We ran RPBE on r²SCAN+rVV10 geometries on an MFM capacitor at 0 V (ferroelectric: Pca21 Hf$_{0.5}$Zr$_{0.5}$O$_{2}$ (001), both electrodes: Si-terminated CoSi$_{2}$ (001)) (8 cation planes thick, ordered alloy, fluorite-type CoSi2 strained to fit the film, abrupt single-domain model, polarization counted from cubic fluorite, with 1/2 O removed and 1/2 F added for each outermost cation at its top interface, polarized away from the top interface) (remark: not checked against measurements; the electrode is strained by up to 5.1%; includes any change in the interface's reconstruction) and found that its energy change from the stoichiometric interface (relative to O2 and F2 at 0 K, uncorrected) is 0.55 eV per O replaced. When an In atom (bonded to 6 O; 3.58 Å from the defect) at an O vacancy holding one H (charge -1; as H on metal; the missing O was bonded to 2 Ga and 2 Zn; nearest metals Ga at 1.6 Å, Zn at 1.7 Å, Zn at 2.0 Å, Ga at 2.5 Å and Zn at 3.4 Å) in amorphous InGaZnO$_{4}$ cooled from the melt at 3 K/ps is calculated with DFT-r2SCAN (remark: not checked against measurements; a learned potential made the glass; it may ionize in a larger cell; metals trap two of the electrons, and in HSE06 such forms are almost never as stable as charge +1; without the cell's charged background, about 0.2 eV higher per unit of positive charge; with the core hole its sign may differ), the In 1s binding energy shift in the initial-state approximation, relative to the In mean in the pristine film is -0.18 eV and the In 1s binding energy shift without final-state effects, relative to the same atom in the absence of the defect is -0.06 eV. When one Cd atom on a free-standing octahedral (1T) HfS$_{2}$ monolayer missing one S atom from its upper face (adsorbed from above) is calculated with r²SCAN+rVV10 (remark: this method missed its lab check), the atom height above the monolayer mid-plane is 1.97 angstrom. We ran DFT-r2SCAN on Sb diffusion via vacancies in titanium disilicide in Fddd, #70 (substitutional on the Si site, paired with V_Si, lattice parameters a < b < c) (remark: this method missed its lab check) and found that its activation energy of diffusion at a fixed vacancy concentration is 0.43 eV. When $\mathrm{Be_{Ga}}$-$\mathrm{Li_{i}}$ in beta-gallium oxide (0 charge state, on the gallium site with 4 oxygen neighbors between 1.84 and 1.87 Å) is calculated with DFT-r2SCAN (remark: such values missed their lab check, which had only other elements), the initial-state ΔBE(Ga 2p) vs. defect-free crystal (single atom at r = 3.2 Å from defect center) is 0.09 eV, the initial-state chemical shift of the Ga 2p binding energy with respect to the defect-free host, averaged over 2 atoms located 3.6 Å from the center of the defect is -0.23 eV, the initial-state Ga 2p core-level binding-energy shift relative to the perfect crystal (single atom 3.8 Å from the defect center, lower value of the 2 inequivalent sites at that distance) is 0.01 eV, the initial-state Ga 2p core-level binding energy shift relative to the pristine crystal, averaged over 2 atoms at 3.8 Å from the defect center (higher value of 2 inequivalent site types at that distance) is 0.09 eV and the initial-state chemical shift of the Ga 2p binding energy with respect to the defect-free host, averaged over 2 atoms located 3.9 Å from the center of the defect is -0.08 eV. When a $\mathrm{Ta_{i}}$ center in Ga$_{7}$AlAs$_{8}$ in F$\bar{4}$3m, #216 (atomically ordered alloy) is calculated with DD-RSH-CAM (remark: a lower state may be missing; this method missed its lab check on levels), the ZPL (h⁺ capture at q = +1) is 0.88 eV, the relaxation energy for hole capture in charge state +1 is 0.11 eV, the emission peak energy for radiative hole capture in charge state +1 is 0.77 eV and the spectral width of the emission at T = 300 K (h⁺ capture, initial q = +1) is 0.19 eV. When Ge hopping between interstitial positions in cuprous oxide in Pn$\bar{3}$m, #224 (path: the lowest for long-range travel, charge +2) is calculated with DFT-HSE06 (remark: a rival form or path lies close; not checked against measurements), the migration volume (positive if pressure raises the barrier) is -6.0 Å³, the minimum ∂E$_{m}$/∂ε$_{biax}$ over orientations, (001) plane, tensile strain positive is 11 meV/%, the dE_m/dε for in-plane biaxial strain, (001) plane (ε > 0 in tension, max. over orientations) is 16 meV/%, the lower limit over orientations of the slope of hopping barrier versus tensile strain, uniaxial loading along [110] is -13 meV/% and the (∂E$_{m}$/∂ε)_max over orientations, uniaxial stress along [110], tension positive is 20 meV/%. When a Ga atom (bonded to 5 O; 3.00 Å from the defect) at an O vacancy holding two H (charge 0; as two H on metals; the missing O was bonded to 1 In and 2 Ga; nearest metals Ga at 2.0 Å, In at 2.0 Å, Ga at 2.4 Å, Ga at 3.0 Å and Ga at 3.2 Å) in amorphous In-Ga-O with In:Ga = 1:5 is calculated with LAK on r²SCAN geometries (remark: such values missed their lab check; a learned potential made the glass), the ⁷¹Ga NMR quadrupolar coupling parameter C_Q is 42.7 MHz. We ran scalar-relativistic r²SCAN on an isolated pair of neutral Os and Tl atoms (lowest electronic state found, the interaction energy over the bare nuclei's repulsion) (remark: not checked against measurements) and found that its screening function at r = 1 Å is 0.00397 and its screening function at r = 1.1 Å is 0.00278. When $\mathrm{V_{O}}$-$\mathrm{H_{i}}$ in bixbyite scandium oxide (charge -1, C1 symmetry, local vibrational mode: the highest of 3) is calculated with HSE06 at r²SCAN's lattice, the harmonic mode frequency ω (80-site supercell, Brillouin zone sampled at one point) is 1544 cm-1. We ran PBEsol ΔSCF on r²SCAN+rVV10 geometries on a Si atom (in Cl3Si; bonded to 3 Cl, and to 2 Rh of the surface) of the adsorbed product of the step SiCl4 → SiCl3* + Cl* on clean Rh(111) surface (adsorbed at a surface density of 1.01 × 10¹⁴ per cm²) (remark: not checked against measurements; the product may have lower forms) and found that its work-function-corrected Si 2p3/2 binding energy shift vs. Si with 4 bonded Cl neighbours in SiCl$_{4}$ vapour (Φ of the adsorbate-free surface added) is -3.31 eV. We ran rev-vdW-DF2//r²SCAN+rVV10 on the reaction SnH3* + H* → SnH2* + H2(g) (elimination from an adsorbed fragment; the group's H leaves with the other site's H) at neighbouring atoms of two dimers in one row (Ge-SnH3 and Ge-H) on otherwise H-passivated Ge(001)-2×1 surface (lateral cell area of 2.56 nm²) (remark: not checked against measurements) and found that its reaction energy to the separated products is 0.28 eV, its energy of reaction to the adsorbed products (desorption not included) is 0.22 eV and its energy of desorption of the gaseous product is 0.06 eV. When a $\mathrm{P_{i}}$ center in titanium nitride in Fm$\bar{3}$m, #225 (energetically most favorable site, P dislodges N and takes its place, 6 Ti and 2 N around P, host N moved off regular sites) is calculated with DFT-r2SCAN, the closest P-Ti contact is 2.28 angstrom, the closest P-N contact is 2.95 angstrom and the off-center displacement of P from the vacancy at the nearest ideal N site is 0.12 angstrom. When a Zn atom (bonded to 4 O; 3.63 Å from the defect) at an O vacancy (charge 0; the missing O was bonded to 3 Ga; nearest metals Ga at 1.6 Å, Ga at 1.7 Å, Zn at 3.4 Å, Zn at 3.4 Å and Ga at 3.5 Å) in amorphous Ga-Zn oxide (Ga:Zn = 2:1) is calculated with LAK on r²SCAN geometries (remark: such values missed their lab check; a learned potential made the glass; includes a lasting rearrangement of the glass), the C_Q(⁶⁷Zn) is 19.4 MHz. We ran r²SCAN+rVV10 on a gain peak (mostly the antisymmetric stretch of H bonded to Ge and Si) in the infrared difference spectrum (after less before, reacting groups only, field normal to the surface, 20 cm-1 line width) of the step Ge2H6(g) → Ge2H5* + H* (at neighbouring atoms of two dimers in one row (bare Si and bare Ge)) on clean Si(001)-(2×1) surface (A$_{cell}$ = 2.4 nm²) (remark: the product may have lower forms) and found that its ω$_{harm}$ is 1591 cm-1. When gaseous V(O)Me2 (name: dimethyloxovanadium) is calculated with binary-encounter-Bethe (BEB) theory on Hartree-Fock orbitals with an ωB97M-V threshold (remark: not checked against measurements), the total electron-impact ionization cross section at 10 eV is 0.0649 Å² and the total electron-impact ionization cross section at 12 eV is 0.349 Å². When an In atom (bonded to 5 O; 3.71 Å from the defect) at an O vacancy holding one H (charge -1; as H on metal; the missing O was bonded to 2 In and 2 Zn; nearest metals In at 1.6 Å, In at 2.0 Å, Zn at 2.1 Å, Zn at 3.2 Å and Zn at 3.5 Å) in amorphous In-Ga-Zn oxide (In:Ga:Zn = 5:1:3) is calculated with LAK on r²SCAN geometries (remark: such values missed their lab check, which had only other elements; a learned potential made the glass; metals trap two of the electrons, and in HSE06 such forms are almost never as stable as charge +1; the sign means little, as η is near 1), the ¹¹⁵In NQCC (C_Q) is 85 MHz. We ran DFT-r2SCAN on BP (space group F-43m) doped with 6.7×10²⁰ cm⁻³ C occupying 1.56% of the B sublattice (regularly spaced neutral dopants, constrained to the pristine r2SCAN cell, no SO coupling) (remark: the same calculation in HSE06 missed its lab check; the Fermi level is uncertain) and found that its Fermi level position with respect to the valence band edge (E$_{F}$ − E$_{v}$) is 1.502 eV. When a Ga atom (bonded to 4 O; 3.25 Å from the defect) at an O vacancy holding one H (charge +1; as H on metal; the missing O was bonded to 1 Ga and 3 Zn; nearest metals Zn at 1.7 Å, Zn at 2.3 Å, Zn at 2.5 Å, Zn at 2.6 Å and Ga at 3.3 Å) in amorphous Ga-Zn-O with Ga:Zn = 1:2 is calculated with LAK on r²SCAN geometries (remark: such values missed their lab check; a learned potential made the glass; includes a lasting rearrangement of the glass), the ⁷¹Ga NMR quadrupolar coupling parameter C_Q is -21.9 MHz. We ran HISS on interstitial hydrogen close to the interface between pseudomorphic In$_{0.5}$Ga$_{0.5}$P and GaAs(001) (in the GaAs, 4.2 Å from interface 1, relaxed at charge +1 with bonds to 1 As + 1 Ga and at charge -1 with bonds to 1 Ga) (remark: one site in one model; a metastable level in HSE06; the same calculation in HSE06 missed its lab check) and found that its E(+1/0) − E$_{V}$, with E$_{V}$ of GaAs is 1.41 eV. When a $\mathrm{C_{O}}$ center in m-zirconia (O site surrounded by 3 Zr atoms averaging 2.09 Å away, m$_{tot}$(q = +6) = 0 μB, m$_{tot}$(q = +5) = 1 μB) is calculated with DD-r²SCAN (remark: it has rearranged away from the named sites; one charge is never the lowest (negative U); an unsure charge correction), the configuration-coordinate difference ΔQ between the q = +6 and q = +5 equilibrium geometries is 2.48 amu^½ Å and the largest atomic displacement between the +6 and +5 charge states is 0.26 angstrom. We ran LAK on r²SCAN geometries on an O atom (bonded to 2 Ga and 1 Zn; 3.30 Å from the defect) at an O vacancy holding one H (charge +1; as H on metal; the missing O was bonded to 2 Ga and 1 Zn; nearest metals Ga at 1.7 Å, Ga at 2.2 Å, Zn at 2.7 Å, Ga at 2.9 Å and Ga at 3.5 Å) in amorphous phase of In-Ga-Zn-O with 1:4:1 cation stoichiometry (remark: such values missed their lab check; a learned potential made the glass) and found that its oxygen-17 quadrupolar coupling C_Q is 3.04 MHz. When EtSH adsorbed on fluorinated hexagonal La2O3(0001), with 15.0 F per nm² (molecular adsorbate, areal density 0.83 nm⁻²) is calculated with rev-vdW-DF2//r²SCAN+rVV10 (remark: not checked against measurements; one of several forms of this termination; the surface is metastable, as it has a lower form), the adsorption energy (negative if bound) is -0.64 eV. When the aqueous cleavage of the Si-N bond of Si(OH)3-NH2 (a cluster model of silicon nitride) by HF (1 further explicit water, etchant at 1 mol/L, associative path) is calculated with PBE0-D3(BJ)/SMD//B3LYP-D4 (remark: this method missed its lab check; another of the molecules may react from a side branch more easily; ωB97M-V's Si-N barriers are far below those from measured etch rates), the Gibbs free energy barrier at 25 °C (largest rise from the reactants or any preceding minimum) is 28.1 kJ/mol and the log10 of the Eyring rate constant per bond (s⁻¹) at 25 °C and 1 M etchant is 7.9.